DFT results

At the r2SCAN+rVV10 level, Ba$_{3}$Sr$_{3}$As$_{4}$P$_{2}$ (space group P$\bar{6}$2m) (T = 600 K) shows an a-axis lattice thermal conductivity of 1.3 W/(m K), a b-direction phonon thermal conductivity k$_{ph}$ of 1.3 W/(m K) and a lattice thermal conductivity along the c axis of 1.4 W/(m K).
According to r2SCAN, LiCdBO3 (space group P-6) has a Kurtz–Perry effective second-harmonic generation coefficient d$_{KP}$ of 2.25 pm/V, a largest second-harmonic generation d coefficient for all-parallel polarisations of 3.26 pm/V and a Miller's rule coefficient Δ of 0.227 pm/V.
At the r2SCAN level, SrCuAs (space group P6$_{3}$/mmc) (T = 300 K) shows a phonon thermal conductivity of 5.4 W/(m K), a monoisotopic lattice thermal conductivity of 5.5 W/(m K), a lattice thermal conductivity at a grain size of 100 nm of 3.9 W/(m K), a thermal diffusivity α (lattice only) of 3.0 mm²/s, a volumetric specific heat at constant volume of 1.79 MJ/(m³ K) and a heat-capacity-weighted anharmonic linewidth-to-frequency ratio in percent of 1.4.
According to HSE06 + SOC, electrons as charge carriers in hessite (silver telluride) has a peak τ-scaled power factor σS²/τ at 300 K of 0.77 ×10¹⁰ W/(m K² s), a peak τ-scaled power factor σS²/τ at 600 K of 2.7 ×10¹⁰ W/(m K² s) and a peak τ-scaled power factor σS²/τ at 900 K of 5.3 ×10¹⁰ W/(m K² s).
According to r2SCAN+rVV10, Ba2MnHfSe5 (space group Cmc21) has a maximum phonon wavenumber of 271 cm-1, a highest LO phonon frequency at Γ of 271 cm-1, a centroid of the phonon DOS of 124 cm-1, a Debye temperature θ$_{D}$ from the average phonon frequency of 238 K, a largest phonon band gap of 15 cm-1 and a zero-point energy of 23.1 meV per atom.
According to r2SCAN, Sr3ZnON2 (space group P4/mmm) (at 600 K) has a frequency at which the normalised accumulated lattice thermal conductivity for 100 nm crystallites reaches 50% of 88 cm-1 and a frequency at which the normalised accumulated lattice thermal conductivity for 100 nm crystallites reaches 90% of 273 cm-1.
At the r2SCAN+rVV10 and r2SCAN level, CuAsO$_{4}$ (space group C2/m) shows a frequency of the strongest IR mode of 531 cm-1, an absolute infrared intensity of the most intense band of 1655 km/mol, a sum of IR intensities of 3923 km/mol and an ω$_{LO}$,max of 753 cm-1.
According to r2SCAN+rVV10, ZnBeTe$_{2}$ (space group Cm) (T = 300 K) has a frequency at which the normalised accumulated lattice thermal conductivity for 100 nm crystallites reaches 50% of 65 cm-1 and a frequency at which the normalised accumulated lattice thermal conductivity for 100 nm crystallites reaches 90% of 112 cm-1.
At the HSE06 + SOC level, holes in C$_{2}$H$_{3}$CuN$_{4}$ (space group P2$_{1}$/c) shows a peak τ-scaled power factor σS²/τ at 300 K of 15 ×10¹⁰ W/(m K² s), a peak τ-scaled power factor σS²/τ at 600 K of 18 ×10¹⁰ W/(m K² s) and a peak τ-scaled power factor σS²/τ at 900 K of 16 ×10¹⁰ W/(m K² s).
According to r2SCAN+rVV10, BaLaAgS$_{3}$ (space group Pnma) (T = 300 K) has a median v$_{g}$ (heat carriers, lowest-κ direction) of 1.3 km/s and a median τ$_{ph}$ (heat carriers, lowest-κ direction) of 8.4 ps.
At the PBEsol+U level, Ca$_{2}$Ru$_{7}$O$_{18}$ (space group P$\bar{1}$) shows a frequency of the strongest IR mode of 636 cm-1, an absolute infrared intensity of the most intense band of 4794 km/mol, a sum of IR intensities of 33458 km/mol and an ω$_{LO}$,max of 779 cm-1.
At the HSE06 + SOC level, holes in CuZnGaSe3 (space group Cm) shows a Seebeck coefficient (1e+18 cm⁻³ doping, 600 K) of 606 μV/K, a Seebeck coefficient (1e+19 cm⁻³ doping, 600 K) of 408 μV/K, a Seebeck coefficient (1e+20 cm⁻³ doping, 600 K) of 216 μV/K and a Seebeck coefficient (1e+21 cm⁻³ doping, 600 K) of 62 μV/K.